sodium yttrium fluoride (Na₃YF₆) [P-1] / DFT-HSE06 / calculated band gap 8.90 eV
Ba2VN3 [Cmce] / DFT-HSE06 / calculated band gap 2.44 eV
Hf₂(CN₂)N₂ [P-3m1] / DFT-HSE06 / calculated band gap 3.54 eV
LiCaRhH6 [F-43m] / DFT-HSE06 / calculated band gap 4.07 eV
GaGeSe [P-3m1] / HSE06 with spin-orbit coupling / calculated band gap 0.65 eV
bismuth magnesium bromide (BiMg₃Br₃) [Pm-3m] / DFT-HSE06 / calculated band gap 1.60 eV
pyrite FeS₂ [Pa-3] / DFT-PBEsol / calculated band gap 0.24 eV
molybdenum oxide (MoO₃) [R3c] / r²SCAN+rVV10 / calculated band gap 2.90 eV; vs measured: MoO3 (α, orthorhombic): band gap 3.0 eV (bulk, approximate value)
RbBeAs [C2/m] / DFT-HSE06 / calculated band gap 2.12 eV
rubidium lead fluoride (RbPbF₃) [R3c] / DFT-HSE06 / calculated band gap 5.20 eV
indium selenide (In₂Se₃) [C2/m], start: r²SCAN / GW (G₀W₀@r²SCAN) / calculated band gap 1.51 eV; vs measured: In2Se3 (phase not stated): band gap 1.3 eV
calcium lutetium bismuth oxide (Ca₂LuBiO₆) [R-3] / r²SCAN+rVV10 / calculated band gap 2.53 eV